Simulation summary

| crystal | system | functional | remark | axial ⁶³Cu hyperfine coupling b (A∥ = a + 2b) [MHz] |
|---|---|---|---|---|
| baddeleyite-type HfO2 | Ba-for-Hf substitution paired with the Cu interstitial, charge 0, spin 1/2, about C1 symmetry, nucleus: Cu with 4 O at 1.90 to 1.93 Å and 2 Hf at 2.55 to 2.56 Å, part of the defect and with the most spin | r²SCAN on HSE06 geometries | transition-metal guests' couplings missed their lab check; the orbital term is left out, and may be large | -222 |